Computed values

With transition-state theory on optB88-vdW//r2SCAN+rVV10 (no better than guessing on published processes), we obtain for the initial uptake of tetrakis(dimethylamido)hafnium after the inhibitor trimethoxy(propyl)silane (100 Pa; a layer with a one-molecule gap in each cell wherever it stays) on bare W(110) surface against an AlN(0001) surface with mixed NH2/NH3 termination, three NH2 for every NH3 on the top Al atoms (precursor partial pressure 10 Pa) (remark: r2SCAN+rVV10 missed its lab check on sticking probabilities; first steps on ideal surfaces, not a film's selectivity; this approach missed its lab check on selectivity) a log10 of the uptake rate on W(110) over that on AlN (150 °C) of 7.1.